According to HSE, the Si-site vacancy in the interface region of SiO₂ on a 4H-SiC(11-20) substrate (at a depth of 2.3 Å in the 4H-SiC from interface 1, site bound to 4 C) (remark: one site in one model; the defect moves or rebonds away from this site; this method missed its lab check) has a position of the -1/-2 charge transition level relative to the valence-band maximum of 4H-SiC of 2.92 eV, a -1/-2 defect level measured down from the conduction-band bottom of 4H-SiC of 0.21 eV, a defect level (-1/-2) above E_V of a-SiO₂ of 5.32 eV and a trap depth below the conduction band of amorphous SiO₂, -1/-2 transition of 2.15 eV.